First-principles data

* monoclinic HfO2(001) on amorphous SiO2, Hf atom (bonded to 6 O at 2.05 to 2.30 Å; 2.1 Å from the defect's centre; 4.1 Å into the monoclinic HfO2 from the interface) at an O vacancy (charge 0; 5.9 Å into the monoclinic HfO2 from the interface) in a stack: HSE06 ΔSCF (remark: atoms' shifts narrowly missed their lab check; one small model of the interface; the frozen core made Hf's shifts 21% too large in test molecules) Hf 4f binding energy shift with respect to the same atom without the defect -0.80 eV
* reaction Ni(iPr-amd)2(g) + 2 SiH4(g) → NiSi2(s) + 2 CH3CH(CH3)NCHCH3(g) + 2 CH3CN(g) + C2H2(g) + 6 H2(g), iPr-amd: N,N'-diisopropylacetamidinate: ωB97M(2) with measured sublimation enthalpies and rev-vdW-DF2's formation energy of the solid (remark: the same calculation in ωB97M-V missed its lab check) reaction enthalpy at 298 K 3.13 eV